Computed values

LDA predicts that WCrSi4 (space group Cmmm) (+1.6% biaxial strain in the (001) plane, other dimensions held) has a density of states within about 0.2 eV of the Fermi energy of 0.123 states/eV per atom and an average in-plane stress (tensile positive) of 8.761 GPa.

PBEsol gives MoTiTe₄ (space group P4/mmm) ((001) in-plane biaxial strain of -1.5%) a density of states within about 0.2 eV of the Fermi energy of 1.173 states/eV per atom, a spin polarisation in the vicinity of the Fermi level of -1.60 %, a largest local spin magnetic moment μ_spin of 1.109 μB, a strain energy Es of 3.210 meV per atom and an average in-plane stress (tensile positive) of -1.368 GPa.

rev-vdW-DF2 predicts that NbWS4 (space group Cm) (-1.5% uniaxial strain along [010]) has a density of states within about 0.2 eV of the Fermi energy of 0.495 states/eV per atom, a strain energy Es of 2.822 meV per atom and a σ (uniaxial, tension positive) of -3.104 GPa.

PBE predicts that tetragonal Fe2As (space group P4/nmm) (-0.75% biaxial strain in the (001) plane) has a density of states within about 0.2 eV of the Fermi energy of 0.958 states/eV per atom, a spin polarisation in the vicinity of the Fermi level of -72.30 %, a largest local spin magnetic moment μ_spin of 2.432 μB, a strain energy Es of 1.031 meV per atom and an average in-plane stress (tensile positive) of -1.088 GPa. In the lab, unstrained Fe2As (Cu2Sb type, P4/nmm) shows an ordered moment of 2.05 μB (for Fe, site M(II)).